Computed values

Q: What does r²SCAN+D3(BJ)-ATM give for Pt2Al3 in P-3m1?
A: The density of states within about 0.2 eV of the Fermi level is 0.163 states/eV per atom.

Q: What does DFT-LDA give for the (10-11) surface of AuCu4 in R-3m (4.6 Å film)?
A: The density of states within about 0.2 eV of the Fermi level is 0.301 states/eV per atom.

Task: estimate the DFT (PBEsol) result for a (11-20)-oriented rhombohedral intermetallic RhCo surface in #166 (thickness t = 7.8 Å).
Answer: density of states within about 0.2 eV of the Fermi level 1.525 states/eV per atom, spin polarisation near the Fermi level -21.03 % and largest spin moment on one atom 1.903 μB

Q: What does DFT (PBE) give for a (11-20)-oriented rhombohedral lithium silver hydride LiAgH3 surface in #161 (thickness t = 10.0 Å)?
A: The density of states within about 0.2 eV of the Fermi level is 0.066 states/eV per atom.

Q: What does DFT (PBE) give for a (001)-oriented orthorhombic platinum monogermanide surface (thickness t = 12.2 Å) (remark: doubtful)?
A: The density of states within about 0.2 eV of the Fermi level is 0.353 states/eV per atom.

Task: estimate the DFT (r2SCAN) result for a (100)-oriented tetragonal rutile vanadium dioxide surface (thickness t = 11.3 Å).
Answer: density of states within about 0.2 eV of the Fermi level 0.616 states/eV per atom

Q: What does DFT (PBE) give for a (10-10)-oriented hexagonal magnesium platinum silicide Mg2PtSi surface in #194 (thickness t = 7.4 Å) (remark: doubtful)?
A: The density of states within about 0.2 eV of the Fermi level is 0.437 states/eV per atom.

Q: What does DFT (PBE) give for a (110) film of intermetallic CoCuAl2 (approx. thickness 10 Å, In instead of the outermost Al)?
A: The density of states within about 0.2 eV of the Fermi level is 0.529 states/eV per atom.

Task: estimate the DFT (PBE) result for a (100)-oriented orthorhombic intermetallic VW surface in #65 (thickness t = 6.2 Å).
Answer: density of states within about 0.2 eV of the Fermi level 1.911 states/eV per atom

Task: estimate the DFT (PBE) result for a (0001)-oriented hexagonal intermetallic Mn3Sn surface in #194 (thickness t = 4.2 Å).
Answer: density of states within about 0.2 eV of the Fermi level 1.328 states/eV per atom, spin polarisation near the Fermi level 14.19 % and largest spin moment on one atom 2.638 μB

Task: estimate the DFT (PBEsol) result for the (010) surface of Fe5Ni in Cmmm (3.9 Å film).
Answer: density of states within about 0.2 eV of the Fermi level 1.167 states/eV per atom, spin polarisation near the Fermi level -55.55 % and largest spin moment on one atom 2.702 μB

Task: estimate the DFT (PBE) result for a (001) film of Ni2GeSi (around 12 Å in thickness, indices relative to the ordered structure's axes, outermost Ge exchanged for Ti).
Answer: density of states within about 0.2 eV of the Fermi level 0.678 states/eV per atom

Q: What does DFT (r2SCAN) give for the (110) surface of TaW in Pm-3m (4.6 Å film)?
A: The density of states within about 0.2 eV of the Fermi level is 1.254 states/eV per atom.

Task: estimate the DFT-LDA result for the (100) surface of Hf3Ge2 in P4/mbm (3.5 Å film).
Answer: density of states within about 0.2 eV of the Fermi level 1.288 states/eV per atom

Q: What does DFT (PBEsol) give for a (110)-oriented tetragonal Nb2Cr2CN surface in #99 (thickness t = 8.6 Å)?
A: The density of states within about 0.2 eV of the Fermi level is 0.638 states/eV per atom.

Q: What does RPBE give for a (110)-oriented B2 ruthenium aluminide surface (thickness t = 10.6 Å)?
A: The density of states within about 0.2 eV of the Fermi level is 0.991 states/eV per atom.

Q: What does DFT (PBEsol) give for the (100) surface of TiNiGeV in Pmn21 (6.3 Å film)?
A: The density of states within about 0.2 eV of the Fermi level is 1.117 states/eV per atom, the spin polarisation near the Fermi level is 17.57 % and the largest spin moment on one atom is 1.508 μB.

Task: estimate the DFT (r2SCAN) result for a (11-20)-oriented rhombohedral titanium nickel silicide TiNiSi4 surface in #166 (thickness t = 5.5 Å).
Answer: density of states within about 0.2 eV of the Fermi level 0.485 states/eV per atom

Task: estimate the DFT (r2SCAN) result for a (10-10) film of intermetallic BaMg2 (approx. thickness 11 Å, In instead of the outermost Mg).
Answer: density of states within about 0.2 eV of the Fermi level 0.857 states/eV per atom

Q: What does rVV10 give for the (0001) surface of NbMo2 in P-3m1 (8.4 Å film)?
A: The density of states within about 0.2 eV of the Fermi level is 0.992 states/eV per atom.

Task: estimate the DFT (r2SCAN) result for K in Im-3m.
Answer: density of states within about 0.2 eV of the Fermi level 0.685 states/eV per atom and mean Fermi velocity 9.033 10⁵ m/s

Task: estimate the DFT-LDA result for the (311) facet of Cu (copper) (thickness t = 12.8 Å).
Answer: density of states within about 0.2 eV of the Fermi level 0.286 states/eV per atom

Q: What does WC give for a (001)-oriented orthorhombic Ti3CN2 surface in #71 (thickness t = 9.0 Å)?
A: The density of states within about 0.2 eV of the Fermi level is 0.470 states/eV per atom.

Q: What does DFT (PBEsol) give for the (100) surface of AuIn4 in C2/m (12.3 Å film)?
A: The density of states within about 0.2 eV of the Fermi level is 0.473 states/eV per atom.

Q: What does DFT (PBE) give for cubic intermetallic Li2LuIn in #225?
A: The density of states within about 0.2 eV of the Fermi level is 0.221 states/eV per atom and the mean Fermi velocity is 4.025 10⁵ m/s.

Q: What does DFT (PBE) give for the (100) surface of HfTiN in Pmn21 (7.9 Å film)?
A: The density of states within about 0.2 eV of the Fermi level is 0.849 states/eV per atom.

Q: What does DFT (r2SCAN) give for the (11-20) surface of Ti3AlN4 in P3m1 (4.8 Å film)?
A: The density of states within about 0.2 eV of the Fermi level is 0.288 states/eV per atom.

Task: estimate the DFT (PBE) result for a (010) film of TiGeSi (~8 Å thick, indexed on the ordered crystal's axes).
Answer: density of states within about 0.2 eV of the Fermi level 0.537 states/eV per atom

Task: estimate the r²SCAN+rVV10 result for TiSi in Cmmm.
Answer: density of states within about 0.2 eV of the Fermi level 0.511 states/eV per atom

Task: estimate the DFT (PBEsol) result for the (001) surface of Co2Cu2Al in I4/mmm (14.6 Å film).
Answer: density of states within about 0.2 eV of the Fermi level 1.163 states/eV per atom, spin polarisation near the Fermi level -68.93 % and largest spin moment on one atom 0.864 μB

Task: estimate the DFT (PBEsol) result for a (11-20)-oriented rhombohedral intermetallic CoCu surface in #166 (thickness t = 4.9 Å).
Answer: density of states within about 0.2 eV of the Fermi level 0.998 states/eV per atom, spin polarisation near the Fermi level -60.81 % and largest spin moment on one atom 1.823 μB

Q: What does DFT (PBE) give for a (001) film of CaSi (calcium monosilicide) (approx. thickness 10 Å, Ba instead of the outermost Ca) (remark: doubtful)?
A: The density of states within about 0.2 eV of the Fermi level is 0.356 states/eV per atom.